MgMnC2O6 [R-3, No. 148], Cu_Mn center, substitution level 1/4 by DSH (remark: doubtful) → calculated largest energy gap near the Fermi level 7.793 eV, calculated energy of the lowest unoccupied state relative to the highest occupied state 7.793 eV, net spin magnetization integrated over the cell 14 μ_B, largest local magnetic moment (spin contribution) 4.694 μ_B
ScAgSnS4 [Imma, No. 74] by DFT-HSE06 → calculated largest energy gap near the Fermi level 0.941 eV, calculated energy of the lowest unoccupied state relative to the highest occupied state 0.941 eV
Al5As2Sb3 [Cm, No. 8], Si_Sb center (site 2 of 2), substitution level 1/9 by DFT-r2SCAN → calculated largest energy gap near the Fermi level 0.940 eV, calculated energy of the lowest unoccupied state relative to the highest occupied state 0.000 eV
ZnSiO3 [R3m, No. 160], Ga_Zn center, substitution level 1/7 by DSH (remark: doubtful: a hybrid seldom loses a moment, so this one has probably kept a false state from its start) → calculated largest energy gap near the Fermi level 3.014 eV, calculated energy of the lowest unoccupied state relative to the highest occupied state 0.000 eV, net spin magnetization integrated over the cell 0.000 μ_B, largest local magnetic moment (spin contribution) 0.000 μ_B
Ba3WO6 [C2/m, No. 12], Se_O center (3-fold site), substitution level 1/24 by HISS → calculated largest energy gap near the Fermi level 3.983 eV, calculated energy of the lowest unoccupied state relative to the highest occupied state 3.983 eV
Bi2O2Te [I4/mmm], In substituting for Bi, 10% In by DFT-HSE06 → calculated largest energy gap near the Fermi level 0.461 eV, calculated energy of the lowest unoccupied state relative to the highest occupied state 0.461 eV
β-FeSi2 by DFT-HSE06 → calculated largest energy gap near the Fermi level 1.650 eV, calculated energy of the lowest unoccupied state relative to the highest occupied state 1.650 eV; vs experiment: band gap 0.87 eV (β, pseudo-direct, approximate)
ZrVI6 [P-31m, No. 162], Br_I center, substitution level 1/18 by HSE06+D3(BJ) (remark: not the ground state) → calculated largest energy gap near the Fermi level 1.628 eV, calculated energy of the lowest unoccupied state relative to the highest occupied state 1.628 eV, net spin magnetization integrated over the cell 9 μ_B, largest local magnetic moment (spin contribution) 2.587 μ_B